Computed values

Ag₄SSe (Amm2, #38) | DFT (r2SCAN) (remark: doubtful: it relaxed to a cell whose proportions differ from the given one's by over 8%) | formation energy per atom -0.12 eV per atom
SnSi3O8 (P3m1) | MACE-MPA-0 (machine-learned potential) | average volume per atom 19.8 Å3/atom
GaIn3As4 (Pmm2) | DFT (PBEsol) | compression modulus 60 GPa
Ba2AgSb (Fm-3m), +3.38% shear strain between [110] and [001] | PET-OMat-S (machine-learned potential) | strain energy 1.858 meV atom⁻¹ | shearing stress 0.484 GPa
Ga₅PAs₂Sb₂ (R3m, #160) | DFT (r2SCAN) | calculated energy band gap 0.00 eV
Na₂Zn₂O₃ (P2₁/c, #14), ε_biax = -3.6% in the (100) plane, all other strains zero | DFT (r2SCAN) | mean NN distance 2.000 Å | shortest Zn–neighbor distance in the first coordination shell 1.913 Å | longest Zn bond length in the first coordination shell 2.007 Å
monoclinic HfO₂, at 2.5 gigapascals | DFT (PBE) | effective mass of electrons 1.34 m₀
MnFe₂Ni₉ (P4/mmm, #123), +1.5% (110) biaxial strain | MEAM (force field) | average volume per atom 11.5 Å3/atom
gamma′-Fe₂Ni₂N, -1.2% (001) biaxial strain | DFT (PBEsol) | magnetic moment per atom 1.25 Bohr magnetons per atom
AlZn (P4/mmm) | PET-MAD-S 1.6 (machine-learned potential) | formation energy per atom 0.11 eV per atom
ZrB₁₂ (Fm3̄m, #225) | DFT (PBEsol) | cell parameter a 7.371 Å | crystallographic density Dx 3.665 g cm⁻³ | mean NN distance 1.760 Å [measured: a = 7.408 Å (cubic), density = 3.63 g/cm³ (D2f (UB12 type), X-ray density)]
Ca₃SbN (Pm3̄m, #221), under uniaxial strain of +2% in the [110] direction, other dimensions fixed | DFT (PBEsol) | strain energy 3.537 meV atom⁻¹ | uniaxial stress σ (positive in tension) 2.507 GPa
HfZr₂Ta₃N₆ (Pmm2, #25), -1% (010) biaxial strain | r2SCAN+SOC | electronic density of states near the Fermi level (within about 0.4 eV) 0.350 states/eV per atom
PbB₂CGe (Ima2, #46), at 3 gigapascals | DFT (PBEsol) | cell parameter a 8.435 Å | lattice parameter b 6.421 Å | length of lattice vector c 5.557 Å | crystallographic density Dx 6.918 g cm⁻³ | mean NN distance 1.875 Å | shortest Ge–neighbor distance in the first coordination shell 1.976 Å
EuSb₂S₄ (Pnma, #62) | PBE+U | maximum spin magnetic moment on a single atom 6.720 Bohr magnetons
B20 CoSi (P2₁3, #198) | DFT (PBEsol) | formation energy per atom -0.71 eV per atom [measured: formation enthalpy = -24 kcal/mol (FeSi type)]